Computed values

r2SCAN+rVV10 run on F4Hg3Zn (No. 14) finished: bulk modulus B_0 = 54 GPa
r²SCAN run on Ba2Pt8Rb (No. 8), (001)-oriented surface, alternative termination finished: γ_surf = 0.8 J/m^2